| Crystal | Case | Theory | Bader charge of the Br atom in charge state +1 [e] |
|---|---|---|---|
| zinc blende CdTe | bromine atom occupying a tellurium lattice site | r²SCAN+rVV10 | -0.61 |